Calculated properties

r2SCAN+rVV10 shifted to the HSE06 gap predicts that LiAgSrCl4 [No. 74] has a refractive index at 589 nm (along a) of 1.73, a refractive index at 589 nm (along b) of 1.79 and a refractive index at 589 nm (along c) of 1.75.